Simulation summary

formula	space group	theory	remark	formation energy per atom [eV per atom]
Ba3BiAs4	Immm	SevenNet-l3i5 (machine-learned potential)	-	-0.87
MgCu2GeSe4	I-4	r2SCAN	-	-0.58
SrAgSb	P-6m2	HSE06	doubtful: it includes the strain energy of another functional's geometry	-0.84
Ca3SiO	Pm-3m	RPA@r2SCAN	-	-1.57
HfRhGe	Pnma	PBEsol	-	-0.93
ordered MnIn0.2Al0.8	P4/mmm	BLYP	doubtful: it includes the strain energy of another functional's geometry	-0.13
TiAgPtAl	I-4m2	RPA@r2SCAN	-	-0.59
CuSnSiP3	Cm	r2SCAN	-	-0.13
Mo2Ir	Cmcm	PBEsol	-	-0.08
C7H7BrN2O	P-1	LDA	doubtful: it includes the strain energy of another functional's geometry	-0.31
MoAl5	R32	PBEsol	-	-0.24
AlIn3Ge4O14	R-3m	HSE06	-	-1.80
Zn2ScPN4	I-4	optB88-vdW	-	-1.09
NbFe2Au8	C2/m	r2SCAN	-	0.03
Mg2Hg3Zn2S7	R3m	SevenNet-0 (machine-learned potential)	-	-0.66
Pb4Zn2Se3Te3	C2/m	SevenNet-0 (machine-learned potential)	-	-0.40